Calculated properties

compound; space group; case; functional; remark; result
yttrium scandium oxide (Y3ScO); R-3m; N on the O site (NO), 1 in every 7 substituted; DFT-HSE06; -; DOS within ~0.4 eV of E_F 1.008 states/eV per atom
scandium indium telluride (ScInTe3); Cc; Y on the Sc site (YSc), 1 in every 6 substituted; DFT-r2SCAN; doubtful: it includes the strain energy of another functional's geometry; ΔE_sub -0.58 eV
rubidium silver cobalt chloride (Rb2AgCoCl6); P-3m1; (10-10) surface, t_film = 17.8 Å; N12-SX; -; E_vac − E_VBM 5.78 eV
ZrTi3N; Pm-3m; neutral Ti vacancy, 40-atom cell; DFT (LDA); -; DOS within ~0.4 eV of E_F 1.040 states/eV per atom